Computed values

When the (111) surface plane of MgF2 (space group Pa-3, #205) is calculated with r²SCAN, the surface formation energy is 0.7 J m-2.
We ran GGA-PBEsol on InBaCsTe3 (space group Cmcm, #63) (compare: mixture) and found that its PBEsol equilibrium volume is 43.43 Å³/atom and its PBEsol formation energy is -1.032 eV per atom.
When Zn4Cu (space group P-3m1, #164) is calculated with r²SCAN, the E_form is 0.0 eV per atom.
We ran VASP (PBEsol with hybrid band edges) on hexagonal 4H-SiC grown at T = 1600 °C (anion share 1) and doped to 10^20.1 cm⁻³ with aluminum and to 10^19 cm⁻³ with nitrogen and found that its common logarithm of the number of holes per cubic centimeter is 17.03, its log10(compensating charge concentration [cm^-3]) is 18.58 and its thermodynamic supersaturation is 0.368 eV.